compound  system  theory  remark  equilibrium trap charge state with EF at Ev of a-HfO2 [e]  stable charge state at the CBM of amorphous HfO2 [e]
near-interface oxygen vacancy in the a-HfO2/a-SiO2 stack with 2 La substituted for 2 Hf next to the vacancy  2.7 angstroms inside the HfO2 (amorphous) from interface 1  HISS  one site in one model; shallow levels aren't counted; includes a wider rearrangement of the stack  2  -2